Calculated properties

- CH2CHCHC adsorbed on Ru(10-11): r²SCAN+rVV10//rev-vdW-DF2 (remark: the same calculation in rev-vdW-DF2 missed its lab check) formation energy w.r.t. CH4(g) + H2(g) 2.61 eV
- RP-type layered perovskite Sr4Ti3O10, (001) film at +3% biaxial strain, space group Aea2, the ideal Ruddlesden-Popper cell's axes a ≤ b: DFT (PBEsol) (remark: not checked against measurements; the Ruddlesden-Popper cell can't hold tilts that may lower it) mean polar displacement Δ_Ti along a 0.128 Å, polar displacement parallel to b averaged over titanium sites 0.128 Å, site-averaged Ti polar displacement δ_c 0.000 Å
- Rh adatom on free-standing bicrystalline graphene with a pentagon-heptagon tilt boundary, θ = 21.8°: HSE06+rVV10 on r²SCAN+rVV10 geometries (remark: not checked against measurements) through-sheet diffusion barrier from where the atom lands 6.08 eV
- amorphous Al2O3 with 7.2 OH/nm², tricarbonyl(trimethylenemethane)ruthenium adsorbed on a full inhibitor layer of acetylacetone (enol) (bound by Hacac + OH* → C5H7O2* + H2O; 3.6 per nm²), less one molecule per cell,, A = 1.11 nm² per cell: r²SCAN+rVV10 (remark: one patch of a glass that a learned potential made; the slab has a lower form) shortest distance from the molecule's O to the surface's H 2.26 Å, elevation of the precursor's Ru above the highest non-hydrogen atom of the undisturbed layer 1.2 Å, net Bader charge on the adsorbed molecule -0.01 e
- an extra La atom in amorphous AlN, charge +1, mean over cells: HSE06 on r²SCAN geometries (remark: not checked against measurements; a learned potential made the glass; a lower path may be missing) effective migration barrier over 10 Å, measured from the lowest site 4.83 eV
- clean Cu(100) single-crystal surface, ordered monolayer of the phosphonic acid C2H7O3P (R-PO(OH)2 → RPO3H* + ½ H2, R = ethyl), surface density 5.26 molecules per nm², 2 in each cell: rev-vdW-DF2 (remark: not checked against measurements) surface work function prior to functionalisation 4.81 eV
- aqueous cleavage of the Si-O bond of Si(OH)2(O⁻)-OSiH3 (a cluster model of SiO2 in an alkali) by water, associative pathway in pure water, 3 extra explicit H2O: ωB97M-V/SMD//B3LYP-D4 (remark: this method missed its lab check) electronic energy ΔE of the prereaction complex referenced to the free reactants -62.8 kJ/mol, ΔE_elec of TS1 (Si-O formation) vs. separated reactants -15.4 kJ/mol, E_elec rel. to isolated reactants (INT, adduct) -55.6 kJ/mol, electronic energy of TS2 (Si-O bond cleavage) relative to the separated reactants -26.9 kJ/mol, E_elec(PC) rel. to isolated reactants -62.6 kJ/mol
- c-In2O3, Fe-for-In substitution, charge +2, spin 3/2, on the In site with 6 O at a mean 2.18 Å, about S6 symmetry, nucleus: O with 4 In at 2.10 to 2.27 Å, 4.04 Å from the atom with the most spin, mean of 6 alike: r²SCAN on HSE06 geometries nuclear quadrupole coupling constant of ¹⁷O -1.47 MHz, Voronoi spin population of the atom 0.018 electrons